{"compound": "α-Mn-type Re24Ti5", "system": "neutral Va_Ti (next to 12 Re and 4 Ti), 29-atom cell", "method": "PBEsol", "DOS within ~0.4 eV of EF [states/eV per atom]": 0.742}
{"compound": "rhombohedral AlO6Ti3", "space_group": "R3", "system": "neutral Va_Ti (site 3 of 3), 40-atom cell", "method": "PBEsol", "DOS within ~0.4 eV of EF [states/eV per atom]": 0.522}
{"compound": "SiC", "space_group": "Pmm2", "system": "Ga substituting for C (next to 4 C), under +2.4% of biaxial strain in the (010) plane, 1 in 16", "method": "GFN1-xTB (tight binding)", "DOS within ~0.4 eV of EF [states/eV per atom]": 0.136}
{"compound": "tetragonal AsBaFe2P", "space_group": "I4mm", "system": "K_Ba, 1 in 5", "method": "PBEsol", "DOS within ~0.4 eV of EF [states/eV per atom]": 0.756}
{"compound": "HfIn2N3", "space_group": "Immm", "method": "PBE", "DOS within ~0.4 eV of EF [states/eV per atom]": 0.313}
{"compound": "Si2CGe", "space_group": "Cm", "system": "Sb substituting for Ge (site 3 of 4), 1 in 8", "method": "r²SCAN", "DOS within ~0.4 eV of EF [states/eV per atom]": 0.145}
{"compound": "trigonal AuCu2", "space_group": "P-3m1", "method": "PBE", "remark": "doubtful", "DOS within ~0.4 eV of EF [states/eV per atom]": 0.323}
{"compound": "tetragonal ordered Cs0.25K0.5Na0.25", "space_group": "P4/mmm", "method": "PBE", "DOS within ~0.4 eV of EF [states/eV per atom]": 0.860, "enthalpy of mixing ΔH_mix from the P4/mmm end members CsK3 and CsNa3 [meV per atom]": 3.093}
{"compound": "trigonal C2Si2Ti3V", "space_group": "P3m1", "system": "neutral Va_C (next to 6 Ti), 32-atom cell", "method": "r2SCAN+D3(BJ)-ATM", "DOS within ~0.4 eV of EF [states/eV per atom]": 0.522}
{"compound": "rhombohedral CSi6Sn", "space_group": "R3m", "system": "Al_C, 1 in 4", "method": "LAK", "remark": "doubtful", "DOS within ~0.4 eV of EF [states/eV per atom]": 0.136}
{"compound": "hexagonal CaCdPb", "space_group": "P-62m", "method": "PBEsol", "DOS within ~0.4 eV of EF [states/eV per atom]": 0.236}
{"compound": "rhombohedral GaHg2Pb2Pt", "space_group": "R-3m", "system": "neutral Pt_Ga, 24-atom cell", "method": "r²SCAN", "DOS within ~0.4 eV of EF [states/eV per atom]": 0.396}
{"compound": "HfZr2MoB8", "space_group": "Pmmm", "system": "Ta substituting for Zr (site 2 of 2), 25% Ta", "method": "r²SCAN", "DOS within ~0.4 eV of EF [states/eV per atom]": 0.251}
{"compound": "orthorhombic Au3Zn", "space_group": "Cmce", "system": "In_Au (site 3 of 3), 8.33% In", "method": "PBE", "DOS within ~0.4 eV of EF [states/eV per atom]": 0.289}
{"compound": "Fe2AlO4 spinel", "space_group": "Fd-3m", "system": "Ti substituting for Al, 1 in 4", "method": "PBEsol", "DOS within ~0.4 eV of EF [states/eV per atom]": 0.445, "spin polarization ratio near the Fermi energy [%]": -81.81, "total magnetic moment per cell [μ_B]": 35, "maximum local spin moment [μ_B]": 3.758}
{"compound": "orthorhombic AgAu4Sr", "space_group": "Cmmm", "method": "PBE", "DOS within ~0.4 eV of EF [states/eV per atom]": 0.355, "enthalpy of mixing ΔH_mix from the P6/mmm end members SrAg5 and SrAu5 [meV per atom]": -28.09}
{"compound": "rutile-type IrO2", "system": "N_O, 1 in 16", "method": "PBEsol", "DOS within ~0.4 eV of EF [states/eV per atom]": 0.442}
{"compound": "hexagonal GaMnPt", "space_group": "P63/mmc", "system": "Ti_Mn, 25% Ti", "method": "PW91", "DOS within ~0.4 eV of EF [states/eV per atom]": 0.571, "spin polarization ratio near the Fermi energy [%]": -16.71, "total magnetic moment per cell [μ_B]": 9.365, "maximum local spin moment [μ_B]": 3.298}
{"compound": "rhombohedral C5WZr4", "space_group": "R-3m", "system": "neutral W_Zr (site 1 of 2), 30-atom cell", "method": "PBEsol", "DOS within ~0.4 eV of EF [states/eV per atom]": 0.253}
{"compound": "SnGe3", "space_group": "P-4m2", "system": "neutral Ge vacancy (next to 2 Ge and 2 Sn), 32-atom cell", "method": "r²SCAN", "DOS within ~0.4 eV of EF [states/eV per atom]": 0.221}
{"compound": "orthorhombic ordered Si1.5Ge0.5C", "space_group": "Imm2", "system": "P_C, 25% P", "method": "PBEsol", "DOS within ~0.4 eV of EF [states/eV per atom]": 0.156}
{"compound": "rock-salt NZr", "method": "TPSS", "DOS within ~0.4 eV of EF [states/eV per atom]": 0.321}
{"compound": "Ti2NbRu4Al", "space_group": "R-3m", "system": "Pb substituting for Al, 1 in 4", "method": "PBE", "DOS within ~0.4 eV of EF [states/eV per atom]": 0.272}
{"compound": "face-centered cubic Pd", "method": "PBEsol", "DOS within ~0.4 eV of EF [states/eV per atom]": 1.616}
{"compound": "rhombohedral Co3NiSi4", "space_group": "R3", "system": "Al_Si (next to 6 Co, 1 Ni and 6 Si), 12.5% Al", "method": "PBEsol", "DOS within ~0.4 eV of EF [states/eV per atom]": 0.294}
{"compound": "hexagonal IMoP", "space_group": "P63mc", "method": "PBE+D3(BJ)", "DOS within ~0.4 eV of EF [states/eV per atom]": 0.279, "Voigt–Reuss–Hill shear modulus [GPa]": 58.44, "Hill Young's modulus EH [GPa]": 138.2, "C11 [GPa]": 174.8, "C12 [GPa]": 37.32, "C13 [GPa]": 20.16}
{"compound": "hexagonal NbS2Se2W", "space_group": "P-6m2", "system": "Mo_W, 1 in 4", "method": "PBE+D3(BJ)", "remark": "doubtful", "DOS within ~0.4 eV of EF [states/eV per atom]": 0.396}
{"compound": "TiNbRu2", "space_group": "Fm-3m", "system": "neutral Ti-on-Ru antisite, 32-atom cell", "method": "PBEsol", "DOS within ~0.4 eV of EF [states/eV per atom]": 0.766}
{"compound": "trigonal S3SeWZr", "space_group": "P3m1", "system": "neutral S_Se, 24-atom cell", "method": "PBE+D3(BJ)", "DOS within ~0.4 eV of EF [states/eV per atom]": 0.216}
{"compound": "B2 RuTi", "space_group": "Pm-3m", "system": "Zn substituting for Ti, 25% Zn", "method": "revTPSS", "DOS within ~0.4 eV of EF [states/eV per atom]": 0.615}
{"compound": "alpha-Bi2Pd", "space_group": "C2/m", "method": "r2SCAN+SOC", "DOS within ~0.4 eV of EF [states/eV per atom]": 0.402}
{"compound": "monoclinic C2N3Nb5", "space_group": "Cm", "system": "neutral Va_Nb (site 5 of 5), 30-atom cell", "method": "r²SCAN", "DOS within ~0.4 eV of EF [states/eV per atom]": 0.384}